{"compound": "KNbB2O6", "space_group": "Cm", "method": "r2SCAN+rVV10", "density [g/cm³]": 3.04, "energy above competing phases [meV/atom]": 39, "cohesive energy [eV/atom]": 6.45}
{"compound": "Li4AgCl5", "space_group": "R-3m", "method": "r2SCAN+rVV10", "density [g/cm³]": 3.00, "energy above competing phases [meV/atom]": 11, "cohesive energy [eV/atom]": 3.45}